| crystal | case | functional | remark | ¹⁷O quadrupole coupling constant (C_Q) [MHz] |
|---|---|---|---|---|
| InGaZnO₄ (amorphous, low density, 5.24 g/cm³) | O atom (bonded to 2 In and 2 Zn; to 2 In and 1 Zn without the defect; 3.57 Å from the defect) at an O vacancy (charge +2; the missing O was bonded to 1 In, 1 Ga and 1 Zn; nearest metals Ga at 2.1 Å, In at 2.4 Å, Zn at 2.4 Å, Zn at 2.8 Å and In at 3.2 Å) | HSE06 on r2SCAN geometries | such values missed their lab check; a learned potential made the glass | 3.62 |